DFT results

r2SCAN+rVV10 predicts that a lone Co adatom on stepped Cu(111) at the B step (triangular microfacet) has a step-foot site energy referenced to the terrace of -0.771 eV.